slab model of the tetragonal ZrO2 (110) surface (P42/nmc, free-standing, 6 cation layers), both surfaces with 1 × (2 Cl in place of one O) per 26 Å² cell each, indexed to a 3.6 Å × 3.6 Å × 5.2 Å cell by r²SCAN+rVV10 (remark: not checked against measurements; it may have no barrier to the lower form; only metastable) -> energy above the lowest structure found for this film 70 meV per cation